Computed values

Calculations on Ta4ZrFe5 in P4/mmm (at 6 GPa) with DFT (r2SCAN) yield a D(E) averaged from about 0.2 eV below to about 0.2 eV above EF of 0.598 states/eV per atom, a spin polarization around the Fermi energy of 57.82 %, an isotropic shear modulus μ (Hill approximation) of 86.96 GPa, a polycrystalline Young's modulus (Hill) of 230.2 GPa, a C11 of 353.4 GPa and a C12 of 152.2 GPa.